Calculated properties

| Crystal | Case | Functional | Remark | net Sc atom uptake per ALD cycle at 100 °C [atoms/nm²] | net Sc atom uptake per ALD cycle at 200 °C [atoms/nm²] | net Sc atom uptake per ALD cycle at 300 °C [atoms/nm²] |
|---|---|---|---|---|---|---|
| thermal ALD of ScSi on Sc/Si-terminated ScSi(010) (axes c < a < b) from Sc(acac)3, then Si3H8 | doses: 10 Pa for 2 s then 100 Pa for 10 s, with 5 s purges, acac: acetylacetonate | a mean-field microkinetic model on r²SCAN+rVV10//rev-vdW-DF2 (worse than guessing on published processes) | this model missed its lab check; the model has no silicide that is richer in Si; the precursor already loosens a ligand as it lands; the model has no sink for the precursor's carbon, so any that stays limits growth; no growth of ScSi, with solid SiC favoured; that may be false, as this functional puts deposition too far uphill | 0.00 | 0.00 | 0.00 |